Simulation summary

Within r2SCAN+SOC, gold at the iridium position (Au_Ir) in Ir₂Mg₂Si (C2/m) (substitution level 1/12) is found to have a density of states within about 0.4 eV of the Fermi level of 0.358 states/eV per atom.
Cadmium at the magnesium position (Cd_Mg) (next to 3 In, 3 Ir, 4 Mg and 1 Ni) in In₂NiIrMg₄ (P6̄m2) (substitution level 1/16) was studied in rMS-RPBEl (remark: doubtful: it includes the strain energy of another functional's geometry), where its substitution energy equals 0.23 eV.
IrFe₈ (I4/mmm) was studied in r2SCAN meta-GGA, where its volume equals 12.2 Å³/atom.
A neutral H interstitial in Ba2Pd3Ga4Sn (C222) (30-atom cell) was studied in r2SCAN+SOC, where its density of states within about 0.4 eV of the Fermi level equals 0.465 states/eV per atom.
Within HSE06 hybrid DFT, BiLaO₂Se (P2₁/m) is found to have a volume of 21.1 Å³/atom.
Within DFT-LDA, Mg₂BaLi₂Si₂ (R3̄m) is found to have a theoretical band gap of 0.00 eV.
Within r2SCAN+rVV10, a neutral Te-on-Se antisite (site 2 of 2) in Pt3TeSSe4 (P3) (27-atom cell) is found to have a density of states within about 0.4 eV of the Fermi level of 0.239 states/eV per atom.
Within BEEF-vdW, the InPd₂Th₂ (100) surface (P4/mbm) (7.8 Å thick film) is found to have a density of states within about 0.2 eV of the Fermi level of 0.857 states/eV per atom.